DFT results

tetragonal (P42/nmc) ZrO2 with N on 6.25% of the anion sites and compensating vacancies on 3.12% of the O sites, stress-free, Zr32O58N4 cell by r²SCAN+rVV10 → ⟨Z*⟩ of Zr 5.42 e, ⟨Z*⟩ of O -2.75 e, ⟨Z*⟩ of N -3.45 e
SiCl$_4$ adsorbed on the bare (111) surface of Si in a (2×2) adatom plus rest-atom reconstruction, adsorbed as the whole molecule, 0.65 per square nanometre by r²SCAN+rVV10 (remark: at best metastable, as a reacted form is lower in r2SCAN+rVV10) → sum of the net atomic Bader charges over the adsorbate -0.07 e, shift in the local vacuum level above the surface upon adsorption -0.05 eV
β-Si$_3$N$_4$ [P6$_3$/m], Si-on-N antisite defect next to a N-site vacancy, first N site 3-coordinate by Si, mean 1.73 Å, second N site 3-coordinate by Si, mean 1.74 Å, spin-only moments 0 μB (charge +2) and 1 μB (charge +1), charge +2 in a higher-lying local minimum by r²SCAN (remark: this method missed its lab check) → (+/2+) level relative to the valence band maximum 0.82 eV, (+/2+) level's depth below the conduction band minimum 4.17 eV
gas-phase reaction GeH4 → GeH3 + H by a collision-limit estimate on ωB97M(2)//PBE0-D3(BJ) (remark: not checked against measurements) → log10 of an upper bound on the high-pressure rate constant in s⁻¹ at 200 °C -22.0, log10 of an upper bound on the high-pressure rate constant in s⁻¹ at 300 °C -15.1, log10 of an upper bound on the high-pressure rate constant in s⁻¹ at 400 °C -10.3
TaC [Fm-3m], Mo migration by the vacancy mechanism, on Ta's site, paired with a vacancy of Ta, rich limits set by the pure elements or spontaneous vacancies, ignoring other compounds by PBEsol on r²SCAN geometries (remark: the same calculation in r2SCAN missed its lab check; a lower path may be missing; diffusion in real samples may be far faster) → diffusion activation energy at the equilibrium vacancy concentration under Ta-rich conditions 8.41 eV, diffusion activation energy at the equilibrium vacancy concentration under C-rich conditions 7.98 eV
SiMe3(OH) adsorbed on bare Ir(111), coverage 0.98 per nm², intact by rev-vdW-DF2 → length of the shortest adsorbate-to-surface O-Ir bond 2.24 angstrom
Nd-substituted GaN in the layered hexagonal phase, kept flat, with Nd at 8.33% cation-site occupancy, unstressed, disorder represented by a single Ga$_{44}$Nd$_4$N$_{48}$ quasirandom cell by LDA (remark: not checked against measurements) → unit-cell dimension a 3.353 angstrom, unit-cell dimension along the c axis 4.712 angstrom
amorphous InGaZnO4 of low density (4.75 g/cm³), O atom (bonded to 1 In and 2 Ga; 3.79 Å from the defect) at interstitial H (charge -1; as H on metal; nearest metals Zn at 1.7 Å, In at 2.2 Å, In at 2.2 Å, Ga at 2.9 Å and In at 3.3 Å) by r²SCAN (remark: such values missed their lab check; a learned potential made the glass; usually not the lowest form at this charge; includes a lasting rearrangement of the glass) → C_Q(¹⁷O) 5.96 MHz, asymmetry parameter η of the electric field gradient tensor 0.30
a-SiOC with 9% C and no H, with a single La interstitial, mean of per-cell minimum-energy sites by PBEsol on r²SCAN geometries (remark: not checked against measurements; the glass is a bond-switching model) → (0/+) level relative to the valence band maximum 3.82 eV
amorphous indium gallium zinc oxide with an atomic ratio of In:Ga:Zn = 1:1:4, Ga atom (bonded to 4 O at 1.82 to 1.86 Å), pristine, quenched model 3 by HSE06 on r²SCAN geometries (remark: such values missed their lab check; a learned potential made the glass) → C_Q(⁷¹Ga) 6.6 MHz
gas-phase oxidative addition IrCp(CO) + H2O → IrHCp(OH)(CO) by PW6B95-D3(BJ)//ωB97X-D3(BJ) (remark: the same calculation in ωB97M-V missed its lab check on transition metals' reaction enthalpies; strong spin-orbit coupling is left out) → enthalpy change of the reaction at 298 K -119.4 kJ mol⁻¹
single gas-phase pair of neutral C and K atoms, lowest state found, repulsive part of V(R), classical collision of moving K with stationary C, lab-frame projectile energy by scalar-relativistic r²SCAN (remark: not checked against measurements) → elastic stopping cross section at 426 eV 314 eV Å², elastic stopping cross section at 1277 eV 516 eV Å², elastic stopping cross section at 4255 eV 691 eV Å², elastic stopping cross section at 12766 eV 799 eV Å²